DFT results

PET-OMat-S (machine-learned potential) gives L12 CrPt3 in Pm-3m (+1.5% biaxial strain in the (001) plane) a minimum optical phonon frequency ω$_{min}$ at the Γ point (imaginary modes negative) of 104.4 cm⁻¹.

MACE-MPA-0 (machine-learned potential) predicts that tetragonal AgCuMgSnTe$_{4}$ in I$\bar{4}$, #82 has a minimum optical phonon frequency ω$_{min}$ at the Γ point (imaginary modes negative) of 38.62 cm⁻¹.

DFT-r2SCAN predicts that AlIn3N4 in P-43m (on the lattice of ScIn3N4) has a minimum optical phonon frequency ω$_{min}$ at the Γ point (imaginary modes negative) of 123.2 cm⁻¹.

DFT-r2SCAN gives orthorhombic CsRb$_{3}$Sr$_{2}$Ca$_{2}$As$_{4}$ in Fmm2, #42 (at 1 gigapascals) a minimum optical phonon frequency ω$_{min}$ at the Γ point (imaginary modes negative) of 34.13 cm⁻¹, a ⟨ε$_{∞}$⟩ of 5.315 and a polarization-averaged long-wavelength refractive index of 2.305.

HISS predicts that tetragonal BaRh$_{2}$Sb$_{2}$ in I4/mmm, #139 has a minimum optical phonon frequency ω$_{min}$ at the Γ point (imaginary modes negative) of 79.82 cm⁻¹.

SevenNet-l3i5 (machine-learned potential) predicts that tetragonal LiSr$_{2}$NSe in P4/mmm, #123 has a minimum optical phonon frequency ω$_{min}$ at the Γ point (imaginary modes negative) of 64.46 cm⁻¹.

DFT-PBEsol gives tetragonal LiKSTe$_{4}$ in I$\bar{4}$, #82 (remark: doubtful: it relaxed to a cell whose proportions differ from the given one's by over 8%) a minimum optical phonon frequency ω$_{min}$ at the Γ point (imaginary modes negative) of -92.60 cm⁻¹.

rVV10 predicts that monoclinic iodine bromide (IBr) in P2$_{1}$/c, #14 (at 3 gigapascals) has a minimum optical phonon frequency ω$_{min}$ at the Γ point (imaginary modes negative) of 27.00 cm⁻¹.

PET-MAD-S 1.6 (machine-learned potential) predicts that monoclinic Ga$_{3}$Al$_{2}$As$_{4}$Sb in Cm, #8 has a minimum optical phonon frequency ω$_{min}$ at the Γ point (imaginary modes negative) of 62.15 cm⁻¹.

DFT-PBEsol gives MgZn4Se2Te3 in R3m a minimum optical phonon frequency ω$_{min}$ at the Γ point (imaginary modes negative) of 26.10 cm⁻¹.

PET-OMat-S (machine-learned potential) gives orthorhombic Sn$_{2}$GeSi$_{7}$ in Imm2, #44 a minimum optical phonon frequency ω$_{min}$ at the Γ point (imaginary modes negative) of 55.21 cm⁻¹, a mean κ$_{lat}$ (T = 300 K) of 26.72 W/m·K and a directionally averaged lattice thermal conductivity at 300 K without isotope scattering of 28.86 W/m·K.

DFT-HSE06 gives orthorhombic Sn$_{3}$GeSi$_{2}$ in Imm2, #44 a minimum optical phonon frequency ω$_{min}$ at the Γ point (imaginary modes negative) of 52.34 cm⁻¹.